| Formula | Symmetry | Case | Theory | Remark | Surface formation energy [J/m2] | experimental value |
|---|---|---|---|---|---|---|
| BaV2O6 | P2_1/c, no. 14 | (010) surface, film 10.6 angstroms in thickness | r²SCAN | - | 0.6 | - |
| BeZn4S3Te2 | R3m, no. 160 | (11-20) surface, film 7.9 angstroms in thickness | DFT-LDA | doubtful: it includes the strain energy of another functional's geometry | 0.3 | - |
| MgRhIn2 | Cmcm, no. 63 | (001) surface, film 12.6 angstroms in thickness | r²SCAN | - | 1.0 | - |
| Ru3Ir | P-6m2, no. 187 | (11-20) surface, film 6.7 angstroms in thickness | HSE | doubtful: it includes the strain energy of another functional's geometry | 3.7 | - |
| Sc5Al3 | P4/mmm, no. 123 | (110) surface, film 8.8 angstroms in thickness | DFT-LDA | doubtful: it includes the strain energy of another functional's geometry | 1.6 | - |
| Ba2Se3 | I41md | (110) surface, 6.4 Å film | r²SCAN | - | 0.5 | - |
| Y2PdCuAl4 | Amm2 | (010) surface, 6.4 Å film | PET-OMAD-S (machine-learned potential) | - | 1.5 | - |
| Fe3RhPd2 | Cmmm, no. 65 | (100) surface, film 5.7 angstroms in thickness | GGA-PBEsol | - | 2.3 | - |
| InAlSe2 | Cc | (010) surface, 8.7 Å film | PET-OMAD-S (machine-learned potential) | - | 0.1 | - |
| RuRh2Ga3 | P4/mmm, no. 123 | (101) surface, film 8.5 angstroms in thickness | HSE | doubtful: it includes the strain energy of another functional's geometry | 2.3 | - |
| HfZr2 | Cmcm, no. 63 | (001) surface, film 12.7 angstroms in thickness | GGA-PBEsol | - | 1.8 | - |
| Zr4CN3 | P-3m1 | (11-20) surface, 4.8 Å film | GGA-PBEsol | - | 2.9 | - |
| MgZr2N | R3m, no. 160 | (11-20) surface, film 8.2 angstroms in thickness | PET-MAD-S 1.6 (machine-learned potential) | - | 1.7 | - |
| Ti3GaC | P4/mbm, no. 127 | (101) surface, film 11.8 angstroms in thickness | HSE | doubtful: it includes the strain energy of another functional's geometry | 2.7 | - |
| SrPd2Au4 | I4/mmm | (100) surface, 10.4 Å film | HISS | doubtful: it includes the strain energy of another functional's geometry | 0.9 | - |
| monoclinic ZrO2 | P21/c | (110) surface, 10.9 Å film | r²SCAN | - | 1.5 | ZrO2 (monoclinic, P21/c): mean surface energy 2.9 J/m² (surface enthalpy, hydrated surface, averaged over facets, calorimetry on nanoparticles) |
| ordered Mg0.5Hg0.5S | Pmc2_1, no. 26 | (010) surface, film 14.0 angstroms in thickness | r²SCAN | - | 0.3 | - |
| Ti4CuAl3 | R3m, no. 160 | (11-20) surface, film 5.7 angstroms in thickness | EAM (force field) | doubtful: the cells may differ in a second way, such as a distortion that only some of them made, so their differences needn't come from the stated change | 1.3 | - |
| Ba5RhAu2 | Pbam, no. 55 | (100) surface, film 9.0 angstroms in thickness | HSE | doubtful: it includes the strain energy of another functional's geometry | 0.2 | - |
| CaAuIn | Pnma, no. 62 | (100) surface, film 3.6 angstroms in thickness | WC | doubtful: it includes the strain energy of another functional's geometry | 1.0 | - |
| Mg5Sb | Cmmm | (100) surface, 11.1 Å film | r2SCAN+D3(BJ) | - | 0.8 | - |
| MnFe3Ni2 | P4mm, no. 99 | (110) surface, film 8.0 angstroms in thickness | r²SCAN | doubtful: this method may have relaxed the cell to another structure than the given one | 2.1 | - |
| RbLiBr2 | Immm | (100) surface, 4.3 Å film | HSE | - | 0.1 | - |
| AgHg2AlSe4 | I-42m, no. 121 | (100) surface, film 12.0 angstroms in thickness | GGA-PBEsol | - | 0.3 | - |
| CuTiGe | Pnma, no. 62 | (010) surface, film 7.6 angstroms in thickness | DFT-LDA | doubtful: it includes the strain energy of another functional's geometry | 2.2 | - |
| MgZn2Se2Te | Cm, no. 8 | (010) surface, film 6.2 angstroms in thickness | MS0 | doubtful: it includes the strain energy of another functional's geometry | 0.4 | - |
| CdHgZnS3 | P2_1, no. 4 | (100) surface, film 18.1 angstroms in thickness | HSE | - | 0.3 | - |
| NbRu3 | I4/mmm, no. 139 | (100) surface, film 3.8 angstroms in thickness | DFT-LDA | doubtful: it includes the strain energy of another functional's geometry | 3.0 | - |
| BaTiV2O8 | C2/m, no. 12 | (110) surface, film 4.7 angstroms in thickness | GGA-PBEsol | - | 0.4 | - |
| Sc2ZrPd | P4/mmm, no. 123 | (110) surface, film 11.6 angstroms in thickness | HSE | doubtful: it includes the strain energy of another functional's geometry | 1.3 | - |
| Fe2Co2Ge | R-3m, no. 166 | (0001) surface, film 12.4 angstroms in thickness | MACE-MPA-0 (machine-learned potential) | - | 2.3 | - |
| MgLaAgIn | F-43m, no. 216 | (110) surface, film 12.9 angstroms in thickness | r2SCAN+SOC | - | 0.8 | - |